glassy In2O3, O atom (bonded to 3 In at 2.05 to 2.21 Å), defect-free quenched configuration #7 | LAK on r2SCAN geometries (remark: such values missed their lab check; a learned potential made the glass) | C_Q (e²qQ/h) of ¹⁷O -4.74 MHz
a Ga vacancy near the interface of pseudomorphic Al0.25Ga0.75N on GaN(0001), 4.2 Å into the Al0.25Ga0.75N from interface 1, the Ga face, (0001), of GaN against Al0.25Ga0.75N, at a site bonded to 4 N | HSE06 (remark: one site in one model; a broken-symmetry spin state; this method missed its lab check) | effective electron correlation energy, U_eff, of the defect in charge state 0 0.71 eV
bare AlN(10-10), surface Al atom (bonded to 3 N, and to Cl of the adsorbate; level with the adsorbate-free surface's top heavy atom; one of 2 alike) beside the adsorbed product of the step Si2Cl6 → SiCl3* + SiCl3* (SiCl3 = trichlorosilyl), coverage 1.08 per nm² | HSE06 ΔSCF on r2SCAN+rVV10 geometries (remark: its lab check passed, but had no case like this; the product may have lower forms) | Al 2p3/2 binding energy shift relative to the substrate peak 0.50 eV
rutile tin(IV) oxide, mercury dopant on a tin site, charge 0, spin 1, about D2h symmetry, nucleus: Sn with 6 O at 2.05 to 2.07 Å, 3.75 Å from the atom with the most spin, mean of 4 alike | DD-PBE0 on HSE06 geometries | net spin within the atom's Voronoi cell 0.000 electrons
hexagonal lanthanum sesquioxide (P-3m1, trigonal), strontium dopant on a lanthanum site adjacent to an interstitial hydrogen atom, in the q = 0 charge state | r2SCAN | Bader charge on a single La atom at 3.8 Å from the defect centre 2.08 e | Bader charge on a single La atom at 4.6 Å from the defect centre 2.09 e | Bader charge on a single O atom at 5.5 Å from the defect centre -1.36 e
OH- and H-passivated Ge(100)-2×1 (one of each per dimer, OH lining one side of the row and H the other), Hf atom (in C11H24HfN3; bonded to 3 N and 5 C, and to O of the surface) of reacted HfCp(NMe2)3 (turned into C11H24HfN3 (with H from the slab, on O)), coverage = 0.78/nm2 | r2SCAN+rVV10 (remark: other products may be lower) | distance from Hf to its nearest bonded N neighbour 2.04 Å | length of the longest hafnium–nitrogen bond 2.55 Å | distance from Hf to its nearest bonded C neighbour 2.51 Å | length of the longest hafnium–carbon bond 2.56 Å | hafnium–oxygen bond distance to the surface 1.97 Å | vertical offset Δz from the highest non-H atom of the pre-adsorption surface 1.9 Å
Ru(CO)4* dissociation into Ru(CO)3* and CO* on H-precovered Ru(0001) (9.8 H/nm²), simulation cell of 1.02 nm² in the surface plane | harmonic transition-state theory on r2SCAN+rVV10//rev-vdW-DF2 (remark: the same calculation in rev-vdW-DF2 missed its lab check on clean surfaces' barriers; may be too fast, as any rise to the separated fragments isn't counted) | decadic logarithm of the reactive sticking coefficient at 300 °C in the absence of blocking by the layer 0.0
4H-SiC (P63mc), Al on Si's site next to O on C's site, in its lowest form at each charge | HSE06 (remark: not checked against measurements) | relaxation volume at charge -1, Fermi level at the top of the valence band 5.7 Å^3 | charge-state -1 relaxation volume, Fermi level pinned to the conduction band edge 5.3 Å^3 | linear strain dependence of the formation energy under in-plane biaxial tension on (001), defect charge -1, Fermi level pinned at the valence band edge -119 meV/% | dE_f/dε for uniaxial stress ∥ [100] (ε > 0 in tension, q = -1, E_F = E_VBM, min. over orientations) -130 meV/% | maximum strain derivative of the defect formation energy over orientations, uniaxial tension along [100], charge state -1, Fermi level at the VBM 14 meV/%